| Formula | Symmetry | System | Theory | Remark | Result | measured |
|---|---|---|---|---|---|---|
| strontium lead telluride Sr3PbTe4 | P4/mmm, #123 | - | r2SCAN meta-GGA | - | hole eff. mass (directional harmonic avg.) 0.239 m_0 | - |
| MoWS2Se2 | P2/m, #10 | - | TASK | - | hole eff. mass (directional harmonic avg.) 0.819 m_0; 50th-percentile optical transition energy 4.611 eV | - |
| gamma-PdCl2 | P21/c | sheet, 1 layer | rev-vdW-DF2 | - | hole eff. mass (directional harmonic avg.) 1.446 m_0 | - |
| titanium oxide TiO2 | P63/mmc, #194 | - | r2SCAN meta-GGA | doubtful | hole eff. mass (directional harmonic avg.) 1.478 m_0 | TiO2 (anatase, I41/amd): hole mass 0.8 m_e |
| rhombohedral LaGaO3 | R-3c, #167 | - | DFT (PBEsol) | doubtful | hole eff. mass (directional harmonic avg.) 1.280 m_0 | - |
| MgTl2SiTe3Se | Cm, #8 | - | r2SCAN meta-GGA | - | hole eff. mass (directional harmonic avg.) 0.554 m_0; isotropic shear modulus μ (Hill approximation) 12.04 GPa; Young's modulus (Voigt–Reuss–Hill average) 30.47 GPa; energy relative to the composition-weighted average of MgTl2SiTe4 and MgTl2SiSe4 in their I-42m forms 4.361 meV per atom; Poisson's ratio νH in the Hill approximation 0.265; longitudinal acoustic velocity (polycrystalline average) 2.485 km s⁻¹ | - |
| TiP2O6F2 | P-3, #147 | - | r2SCAN+D3(BJ) | doubtful | hole eff. mass (directional harmonic avg.) 3.669 m_0 | - |
| hafnium palladium nickel silicide Hf2PdNiSi2 | R3m, #160 | - | DFT-LDA | - | hole eff. mass (directional harmonic avg.) 0.729 m_0 | - |
| Ca4N2ClI | R-3m | - | SOGGA | - | hole eff. mass (directional harmonic avg.) 0.552 m_0 | - |
| Zn3STe2 | Cc, #9 | - | DFT (PBEsol) | - | hole eff. mass (directional harmonic avg.) 0.257 m_0 | - |
| HfSn2SiO8 | Immm | - | DFT-LDA | - | hole eff. mass (directional harmonic avg.) 1.610 m_0 | - |
| scandium lead bismuth oxide ScPb2BiO6 | P21/c, #14 | - | DFT-LDA | - | hole eff. mass (directional harmonic avg.) 2.122 m_0 | - |